Ga2SeS (space group P3m1) was studied in r²SCAN+D3(BJ), where its length of lattice vector a equals 3.668 angstrom, its lattice parameter c equals 15.79 angstrom, its volumetric mass density equals 4.523 g/cm^3, its mean distance to the closest neighbouring atom equals 2.392 angstrom, its min. Ga–1NN distance equals 2.353 angstrom and its maximum first-shell Ga–neighbour separation r_max equals 2.432 angstrom.
InGa4AlSb6 (space group P3m1) (-4.5% uniaxial strain along [11-20]) was studied in r2SCAN, where its length of lattice vector a equals 4.392 angstrom, its lattice parameter c equals 21.71 angstrom, its volumetric mass density equals 5.442 g/cm^3, its mean distance to the closest neighbouring atom equals 2.650 angstrom, its min. Sb–1NN distance equals 2.639 angstrom and its maximum first-shell Sb–neighbour separation r_max equals 2.817 angstrom.
AlB4N5 (space group I-4) (at p = 8 GPa) was studied in r2SCAN, where its length of lattice vector a equals 5.899 angstrom, its lattice parameter c equals 3.765 angstrom, its volumetric mass density equals 3.555 g/cm^3, its mean distance to the closest neighbouring atom equals 1.586 angstrom, its min. N–1NN distance equals 1.556 angstrom and its maximum first-shell N–neighbour separation r_max equals 1.608 angstrom.
Within r2SCAN, Pb6S5Se (space group P-3m1) is found to have a length of lattice vector a of 4.248 angstrom, a lattice parameter c of 20.82 angstrom, a volumetric mass density of 7.568 g/cm^3 and a mean distance to the closest neighbouring atom of 2.997 angstrom.
Al6P2AsSb3 (space group P3m1) (under biaxial strain of -1.5% in the (11-20) plane) was studied in r2SCAN, where its length of lattice vector a equals 4.094 angstrom, its lattice parameter c equals 20.17 angstrom, its volumetric mass density equals 3.721 g/cm^3, its mean distance to the closest neighbouring atom equals 2.466 angstrom, its min. As–1NN distance equals 2.447 angstrom and its maximum first-shell As–neighbour separation r_max equals 2.496 angstrom.
Hf2CS MAX phase (space group P63/mmc) was studied in r2SCAN, where its length of lattice vector a equals 3.378 angstrom, its lattice parameter c equals 12.02 angstrom, its volumetric mass density equals 11.21 g/cm^3, its mean distance to the closest neighbouring atom equals 2.381 angstrom and its smallest separation between any hafnium atom and another atom equals 2.289 angstrom. As measured, it has a = 3.36, c = 11.99 Å (MAX phase).
Within r2SCAN, Fe3PdB2 (space group Fmm2) is found to have a length of lattice vector a of 4.360 angstrom, a unit-cell parameter b of 7.373 angstrom, a lattice parameter c of 7.398 angstrom, a volumetric mass density of 8.255 g/cm^3, a mean distance to the closest neighbouring atom of 2.206 angstrom and an average distance from Pd to its 15 nearest neighbors of 2.573 angstrom.
Zr3Ti3Ge2Si (space group P-62m) was studied in r2SCAN, where its length of lattice vector a equals 7.044 angstrom, its lattice parameter c equals 3.759 angstrom, its volumetric mass density equals 6.071 g/cm^3 and its mean distance to the closest neighbouring atom equals 2.681 angstrom.
Ga2InAsSb2 (space group Imm2) was studied in r2SCAN, where its length of lattice vector a equals 4.338 angstrom, its unit-cell parameter b equals 4.314 angstrom, its lattice parameter c equals 18.44 angstrom, its volumetric mass density equals 5.511 g/cm^3, its mean distance to the closest neighbouring atom equals 2.612 angstrom and its average distance from In to its 4 nearest neighbors equals 2.724 angstrom.
InAl3N4 (space group Amm2) was studied in r2SCAN, where its length of lattice vector a equals 3.192 angstrom, its unit-cell parameter b equals 6.420 angstrom, its lattice parameter c equals 9.076 angstrom, its volumetric mass density equals 4.495 g/cm^3, its mean distance to the closest neighbouring atom equals 1.917 angstrom and its min. Al–1NN distance equals 1.852 angstrom.
Li3Ti3Ir3SnSi2 (space group Imm2) (under biaxial strain of +2.25% in the (100) plane) was studied in HSE06, where its length of lattice vector a equals 4.203 angstrom, its unit-cell parameter b equals 13.09 angstrom, its lattice parameter c equals 6.203 angstrom, its volumetric mass density equals 8.916 g/cm^3, its mean distance to the closest neighbouring atom equals 2.563 angstrom and its min. Si–1NN distance equals 2.577 angstrom.
Al2PAs (space group P3m1) (at p = 0.5 GPa) was studied in r2SCAN, where its length of lattice vector a equals 3.924 angstrom, its lattice parameter c equals 6.453 angstrom, its volumetric mass density equals 3.084 g/cm^3, its mean distance to the closest neighbouring atom equals 2.391 angstrom, its min. Al–1NN distance equals 2.374 angstrom and its maximum first-shell Al–neighbour separation r_max equals 2.457 angstrom.